Task: estimate the scalar-relativistic r²SCAN result for the Mg–Ca pair (neutral atoms, isolated) (lowest electronic state found, classical scattering by the repulsive part of the potential, Ca striking Mg at rest, by laboratory energy) (remark: not checked against measurements).
Answer: nuclear stopping cross-section S_n(E) at E = 265 eV 402 eV Å², nuclear stopping cross-section S_n(E) at E = 795 eV 607 eV Å², nuclear stopping cross-section S_n(E) at E = 2649 eV 899 eV Å² and nuclear stopping cross-section S_n(E) at E = 7947 eV 1140 eV Å²

Q: What does ωB97M-V//ωB97X-D3(BJ) give for the gas-phase dissociation SiCl2(OEt)⁺ → SiCl(OEt) + Cl⁺ (remark: not checked against measurements)?
A: The dissociation energy at 0 K is 8.52 eV.

Task: estimate the RPBE//rev-vdW-DF2 result for the elementary step Ti(CH3)(NH)Cl3* → Ti(NH)Cl3* + CH3* on TiN(100) with mixed N/Ti termination.
Answer: forward barrier E_a,fwd, referenced to the adsorbed reactant 1.04 eV

Q: What does B2GP-PLYP-D3(BJ)//ωB97X-D3(BJ) give for ion-pair dissociation of gaseous Pt(O2CH) into Pt⁺ and O2CH⁻ by electron impact (remark: not checked against measurements; includes a large, rough spin-orbit shift)?
A: The thermochemical threshold at 0 K is 8.45 eV.

Q: What does r²SCAN+rVV10 give for the reaction HfCp(NMe2)3 → Hf(C5H5)(NMe2)2* + NMe2* (dissociative adsorption) on bare p(2×2) reconstruction of Si(100), dimers buckled (1.18 nm² cell)?
A: The new Hf-Si bond length in the product is 2.76 angstrom and the new N-Si bond length in the product is 1.75 angstrom.

Q: What does HSE06-D3(BJ)//r²SCAN+rVV10 give for the reaction Zr(NMe2)4 → Zr(NMe2)3* + NMe2* (with further changes of bonds; Zr(NMe2)4 = tetrakis(dimethylamido)zirconium) on m-ZrO2(-111) hydroxylated with 4.5 bridging OH nm⁻² (1.33 nm² cell) (remark: r2SCAN+rVV10 missed its lab check on barriers; a lower path may exist; includes a rearrangement of the surface)?
A: The surface reaction barrier starting from the adsorbed state is 1.30 eV.

Q: What does ωB97M-V/SMD//B3LYP-D4 give for the aqueous HF + HCl etch step that breaks the Si-Ge bond of the SiGe model cluster Si(GeH3)(OH)2-GeH3 (3 further explicit waters, etchant at 1 mol/L, its parts already together, associative path) (remark: this method missed its lab check; ωB97M-V's barriers for Ge and SiGe are far above those from measured etch rates)?
A: The gas-phase electronic energy term in the Gibbs free energy barrier ΔG‡ at 25 °C is 18.5 kJ/mol, the continuum solvation contribution to ΔG‡ at 25 °C is -27.2 kJ/mol, the ΔZPE term of the free-energy barrier ΔG‡ at 25 °C is 19.1 kJ/mol, the thermal enthalpy part of the Gibbs energy barrier at 25 °C is -1.9 kJ/mol and the −TΔS contribution to ΔG‡ at 25 °C is 58.4 kJ/mol.

Q: What does r²SCAN with semicore states give for an In atom (bonded to 4 O at 2.01 to 2.17 Å) in low-density a-InGaZnO4 (ρ = 5.24 g/cm³) (defect-free, quenched sample 2) (remark: such values missed their lab check, which had only other elements; a learned potential made the glass)?
A: The QCC C_Q for In-115 is 300 MHz.

Task: estimate the scalar-relativistic r²SCAN result for an isolated pair of neutral He and Si atoms (lowest electronic state found).
Answer: E(HOMO) at a distance of 0.25 Å -6.87 eV, E(HOMO) at a distance of 0.3 Å -6.91 eV, E(HOMO) at a distance of 0.35 Å -7.10 eV, E(HOMO) at a distance of 0.4 Å -6.68 eV, E(HOMO) at a distance of 0.45 Å -6.27 eV and E(HOMO) at a distance of 0.5 Å -6.03 eV

Task: estimate the r²SCAN-D4/SMD//B3LYP-D4 result for hydrolytic cleavage of the silicon–oxygen bond of the SiO2 model compound SiF3-OSi(OH)3 by H3O⁺ in aqueous acid (3 further explicit waters, etchant at 1 mol/L, associative path) (remark: this method missed its lab check; probably too high, as the hydronium must stay beside the bond).
Answer: ΔG‡ at 25 °C (maximum rise in G from the reactants or any prior minimum) 63.3 kJ/mol and base-10 logarithm of the per-bond Eyring rate in s⁻¹ at 25 °C and an etchant concentration of 1 mol L⁻¹ 1.7

Task: estimate the PBE0-D3(BJ)//ωB97X-D3(BJ) result for the reaction WO2I2(g) → WOI2(g) + O(g) (remark: not checked against measurements).
Answer: bond strength (BDE, 0 K) 6.82 eV

Q: What does rev-vdW-DF2 give for atomic bromine adsorbed on molybdenum (110) with bromine preadsorbed at 3.6 atoms/nm² (1.12 nm² cell)?
A: The shortest adsorbate-to-substrate Br–Mo bond distance is 2.63 angstrom.

Task: estimate the PBE0-D3(BJ) result for gaseous [Cd(OMe)2]2.
Answer: molecular dipole moment 0.01 D, E(HOMO) -6.85 eV, theoretical HOMO-LUMO energy gap 5.15 eV, ZPE correction to the electronic energy 432.3 kJ/mol, S°(298 K) 594 J/(mol K) and harmonic wavenumber of the most intense infrared absorption 1110 cm^-1

Q: What does rev-vdW-DF2 give for the reaction Al(C2H5)(Cp)* → Al(Cp)* + C2H5* on Al-terminated γ-TiAl(110) (remark: the saddle has no imaginary mode on a rigid slab)?
A: The Al–C distance in the transition state, breaking bond is 2.50 angstrom, the net charge on the adsorbate at the saddle point (Bader partitioning) is -0.94 e and the change in forward activation energy on including zero-point energy is -0.01 eV.

Q: What does LAK on r²SCAN geometries give for a Zn atom (bonded to 4 O; 2.80 Å from the defect) at interstitial H (charge -1; as H on metal; nearest metals In at 1.8 Å, Zn at 1.9 Å, In at 2.5 Å, In at 2.8 Å and Zn at 2.8 Å) in amorphous In-Zn oxide (In:Zn = 1:1) (remark: such values missed their lab check; a learned potential made the glass; usually not the lowest form at this charge)?
A: The ⁶⁷Zn quadrupolar coupling constant C_Q is 11.5 MHz.

Q: What does RPBE ΔSCF on r²SCAN+rVV10 geometries give for a surface Ru atom (bonded to 2 H and 9 Ru, and to N of the adsorbate; 0.1 Å above the adsorbate-free surface's top heavy atom; one of 3 alike) beside adsorbed atomic N on Ru(0001)-(1×1)-H with H in all fcc hollows (coverage 0.99 per nm²) (remark: at best metastable, as a reacted form is lower; a bond of the surface opens)?
A: The E_B(Ru 3d5/2) (E_F = 0, calibrated to one experimental line) is 279.94 eV and the Ru 3d5/2 CLS relative to the substrate component is -0.06 eV.

Task: estimate the PBE0-D3(BJ) result for the gas-phase reaction Mo(CO)5(py) → Mo(CO)5 + pyridine (py: pyridine) (remark: this method missed its lab check).
Answer: bond dissociation enthalpy (BDE) at 298 K 137.3 kJ/mol and entropy change of the reaction at 298 K and 1 bar 168 J/(mol K)

Task: estimate the HSE06-D3(BJ)//r²SCAN+rVV10 with a CCSD(T) cluster correction result for the etch step (*O)3Ge(OH) + HF(g) → (*O)3GeF + H2O(g) (HF replacing OH; Ge in place of the reacting Si atom) on (101) surface of α-cristobalite SiO2 with a single-silanol density of 4.9 nm⁻² (1.63 nm² cell) (remark: r2SCAN+rVV10 missed its lab check on barriers).
Answer: E_act (adsorbed reactants → TS) 1.13 eV, E_TS (relative to separated reactants) 0.56 eV and E_a,rev (from adsorbed products) 1.32 eV

Task: estimate the r²SCAN result for wurtzite AlN:Si with 18.8% cation-site substitution and 6.25% of cation sites vacant for charge compensation (stress-free, one quasi-random Al36Si9N48 cell) (remark: the same calculation in r2SCAN+rVV10 missed its lab check).
Answer: in-plane optical dielectric constant (perpendicular to c) 4.17 and high-frequency dielectric constant parallel to the c axis 4.34

Task: estimate the r²SCAN result for the jump of one matrix molybdenum atom into an adjacent vacant molybdenum site in MoSi2 (space group I4/mmm) (3.2 Å jump with fractional vector 0, -1, 0) (remark: not checked against measurements).
Answer: migration energy E_m 6.59 eV

Task: estimate the optB86b-vdW result for the midpoint configuration between AbC AcB and AbC BaC in antiparallel-stacked bilayer ZrSe2 (at +2% biaxial strain, sites lettered from the bottom, anions in capitals) (remark: not checked against measurements; sensitive to the choice of valence shells).
Answer: E_tot − E_tot(AbC AcB stacking) 13.57 meV per unit cell and van der Waals gap (distance between facing atomic planes) 3.165 angstrom

Q: What does ωB97M-V/C-PCM//B3LYP-D4 give for the aqueous reaction Si(NH2)(NHSiH3)3 + H2O → NH3 + Si(OH)(NHSiH3)3 (undissociated molecules at 1 mol/L in pure water, no explicit solvent) (remark: checked against only a few measurements)?
A: The Δ_rG(25 °C) is -55.2 kJ/mol.

Q: What does r²SCAN with semicore states give for an O atom (bonded to 1 In and 2 Ga at 1.86 to 2.25 Å) in amorphous In-Ga oxide (In:Ga = 3:1) (defect-free, quenched sample 1) (remark: such values missed their lab check; a learned potential made the glass)?
A: The ¹⁷O C_Q is -3.93 MHz.

Task: estimate the r²SCAN+rVV10 result for the reaction O-[C3H9Si]* + MoCl5 → O-MoCl4* + [C3H9Si]Cl at a full inhibitor layer of (dimethylamino)trimethylsilane (bound by SiMe3(NMe2) + H* → SiC3H9* + C2H7N; 2.7 per nm²) on a-WO3 surface (4.1 OH nm⁻²) representing the native oxide of tungsten (1.46 nm² cell) (remark: not checked against measurements; a surface atom is drawn up, over an unknown barrier; one patch of a glass that a learned potential made).
Answer: reaction energy from the separated reactants to the adsorbed products 1.01 eV and reaction energy including product desorption, relative to the separated reactants 1.09 eV

Task: estimate the DD-PBE0 result for Y substituting for Al at the (10-14) twin boundary in corundum Al2O3 (charge 0, one solute atom per 0.67 nm²) (remark: not checked against measurements).
Answer: solute segregation energy to the energetically preferred site from a substitutional site in bulk Al2O3 (negative if bound) -2.17 eV

Task: estimate the ωB97M-V/SMD//B3LYP-D4 result for the second transition state in the aqueous cleavage of the Si-O bond of Si(OCH3)2(CH2OC(O)(CH2CH2CH3))-OCH3 by acid hydrolysis with H3O⁺ (3 further explicit waters, etchant at 1 mol/L, associative path; at this point: Si-O breaks and H transfer).
Answer: Wiberg bond index (WBI) for the Si-O bond to the departing group 0.15, IAO atomic charge at the Si centre 1.77 e and IAO partial charge of the leaving oxygen atom -0.57 e

Task: estimate the rev-vdW-DF2 result for SiH4 on the Ni/Si-terminated (111) facet of NiSi after preadsorption of 1.9 Cp rings per nm² (1.54 nm² cell).
Answer: net QTAIM charge on the adsorbate -0.03 e, Δφ on adsorption 0.17 eV and highest adsorbate normal-mode frequency (harmonic approximation) 2176 cm^-1

Q: What does r²SCAN + a Boltzmann size-effect model give for SrCu2Ga (space group R-3m) ((10-11) top surface, current in that plane and perpendicular to [-12-10], single crystal with fully diffuse surfaces) (remark: not checked against measurements; its bulk resistivity comes from a calculation that missed its lab check)?
A: The ρ_film (5 nm, 295 K) is 138 μΩ·cm, the ρ_film (10 nm, 295 K) is 111 μΩ·cm and the ρ_film (20 nm, 295 K) is 94.4 μΩ·cm.

Q: What does optB88-vdW//r²SCAN+rVV10 give for the reaction [C2H3O2]* + Ru(tmm)(CO)3 → [C2H3O2]Ru(tmm)(CO)2* + CO (Ru(tmm)(CO)3 = tricarbonyl(trimethylenemethane)ruthenium) at a full inhibitor layer of acetic acid (bound by AcOH → C2H3O2* + H*; 3.2 per nm²) on bare C54-phase TiSi2(001) (1.57 nm² cell) (remark: not checked against measurements; the slab has a lower form)?
A: The apparent activation energy relative to the separated reactants is 0.88 eV, the surface reaction barrier starting from the adsorbed state is 1.76 eV, the reaction energy from the separated reactants to the adsorbed products is -0.62 eV and the reaction energy including product desorption, relative to the separated reactants is 0.45 eV.

Task: estimate the rev-vdW-DF2 result for Ta3B4 (space group Immm).
Answer: ω_max (no LO–TO splitting) 756 cm^-1, zero-point energy 0.075 eV per atom and vibrational contribution to the molar entropy at 298 K, per mole of formula units 122.0 J/(mol K)

Q: What does r²SCAN+rVV10 give for an unsupported 2-cation-layer (001) slab cleaved from ferroelectric o-Hf0.5Zr0.5O2 (Pca21) (polar axis c, Hf and Zr in alternate planes, with 2 H2O taken up on each face per 26 Å² cell) (remark: the same calculation in HSE06 missed its lab check; it may have no barrier to the lower form; sensitive to the arrangement of H; only metastable; the k-mesh can miss a band edge)?
A: The E_vac − E_VBM(bulk) at the positive polar surface is 5.60 eV and the ionisation energy I from bulk E_v at the surface with negative bound charge is 5.92 eV.

Task: estimate the optB88-vdW//PBE0-D3(BJ) result for the gas-phase reaction Mo(N(CH3)2)4 → Mo(CH3NCH2)(N(CH3)2)2 + HN(CH3)2 (remark: the same calculation in ωB97M-V missed its lab check on main-group barriers; the saddle lies below the separated products; the products need a change of spin).
Answer: activation enthalpy of an individual reaction step at 298 K 162.4 kJ/mol